DFT results

* PbMn2F6 (P-31m): HLE17 max. atomic spin moment ms 4.709 Bohr magnetons
* zircon-type VScO4 (I4_1/amd), +1.5% (110) biaxial strain: GGA-PBEsol total energy per atom referenced to zero strain 3.312 meV atom⁻¹, mean in-plane normal stress in the tension-positive convention 3.115 GPa
* Zn4NbTi (F-43m): PET-MAD-S 1.6 (machine-learned potential) G_VRH 76.23 GPa, Young's modulus E in the Hill approximation 191.6 GPa, C11 237.6 GPa, C12 77.88 GPa, C44 73.90 GPa, ν_VRH 0.257
* AsS2 (C2/m), ε_[010] = +2%, uniaxial: HSE06+D3 d_max from S to its first coordination shell 2.214 Å, average transverse strain -0.395 %